Simulation summary

* SiH3(NMe2) adsorbed on hydroxylated MgO(111), with 13.1 bridging OH per nm², non-dissociative adsorption, θ = 1.09 nm⁻²: r2SCAN+rVV10 Bader net charge on the adsorbed molecule or its fragments 0.02 e, VL shift upon adsorption -0.05 eV
* HfZrO4 in Pc, N on O's site next to N on O's site, an ordered alloy, in its lowest form at each charge: HSE06 (remark: not checked against measurements) relaxation volume for q = +3, E$_{F}$ at the VBM 12.5 Å^3, V$_{rel}$ (q = +3, E$_{F}$ = CBM) 17.8 Å^3